DFT results

When MgZnO₂ (No. 115) (under 4 GPa) is calculated with PBEsol, the lattice constant a is 3.227 Å, the lattice constant c is 4.423 Å, the density is 4.387 g/cm³, the mean distance to the nearest neighbour is 1.952 Å, the shortest distance from Mg to its first shell of neighbours is 1.948 Å and the longest distance from Mg to its first shell of neighbours is 1.948 Å.